Computed values

Q: What does r²SCAN ΔSCF on r²SCAN+rVV10 geometries give for a surface Hf atom (bonded to 5 O, and to 2 F of the adsorbate; 1.2 Å below the adsorbate-free surface's top heavy atom) beside reacted WF6 (split into F5OW (with O from the slab, on Hf) and F (on Hf)) on pristine (001) facet of m-HfO2 (at a coverage of 0.95/nm²) (remark: its lab check passed, but had no case like this; the surface is metastable, as it has a lower form; other products may be lower; less sure for a transition metal in a compound)?
A: The core-level Hf 4f7/2 binding-energy shift (relative to the substrate's own line) is 0.49 eV, the initial-state part of the Hf 4f7/2 shift (relative to the substrate's own line) is 0.27 eV and the final-state (screening) part of the Hf 4f7/2 shift (relative to the substrate's own line) is 0.22 eV.